Simulation summary

DyTiO3Cl (space group C2/m) by derived from HSE06, and from the study of doping limits (r²SCAN, against HSE06's band edges) → Fermi energy range ΔE$_{F}$ between the two doping limits 3.55 eV
orthorhombic MgCd$_{2}$Se$_{2}$S (space group Cmc2$_{1}$) by derived from HSE06, and from the study of doping limits (r²SCAN+rVV10, against HSE06's band edges) → Fermi energy range ΔE$_{F}$ between the two doping limits 3.01 eV
gamma-In$_{2}$Se$_{3}$ by derived from HSE06, and from the study of doping limits (r²SCAN, against HSE06's band edges) → Fermi energy range ΔE$_{F}$ between the two doping limits 1.73 eV
pyrite-type SnO$_{2}$ by derived from HSE06, and from the study of doping limits (r²SCAN, against HSE06's band edges) → Fermi energy range ΔE$_{F}$ between the two doping limits 3.69 eV
orthorhombic CaTiO$_{3}$ (space group Pnma) by derived from HSE06, and from the study of doping limits (r²SCAN, against HSE06's band edges) → Fermi energy range ΔE$_{F}$ between the two doping limits 3.63 eV
cubic CdO2 (space group Pa-3) by derived from HSE06, and from the study of doping limits (r²SCAN, against HSE06's band edges) → Fermi energy range ΔE$_{F}$ between the two doping limits 2.70 eV
rhombohedral ordered Cd$_{0.8}$Zn$_{0.2}$O (space group R3m) by derived from HSE06, and from the study of doping limits (r²SCAN, against HSE06's band edges) → Fermi energy range ΔE$_{F}$ between the two doping limits 2.45 eV
BaAg2SiS4 (space group I222) by derived from HSE06, and from the study of doping limits (r²SCAN, against HSE06's band edges) → Fermi energy range ΔE$_{F}$ between the two doping limits 1.54 eV
kesterite AgCuZnSnSe$_{4}$ by derived from HSE06, and from the study of doping limits (r²SCAN+rVV10, against HSE06's band edges) → Fermi energy range ΔE$_{F}$ between the two doping limits 0.52 eV
tetragonal MgInGaTe$_{4}$ (space group I$\bar{4}$) by derived from HSE06, and from the study of doping limits (r²SCAN+rVV10, against HSE06's band edges) → Fermi energy range ΔE$_{F}$ between the two doping limits 0.73 eV
monoclinic PdV$_{2}$O$_{6}$ (space group C2/c) by derived from HSE06, and from the study of doping limits (r²SCAN, against HSE06's band edges) → Fermi energy range ΔE$_{F}$ between the two doping limits 1.86 eV
LiAlTe2 (space group I-42d) by derived from HSE06, and from the study of doping limits (r²SCAN, against HSE06's band edges) → Fermi energy range ΔE$_{F}$ between the two doping limits 1.97 eV
monoclinic In$_{2}$SnSe$_{4}$ (space group C2/m) by derived from HSE06, and from the study of doping limits (r²SCAN+rVV10, against HSE06's band edges) → Fermi energy range ΔE$_{F}$ between the two doping limits 0.21 eV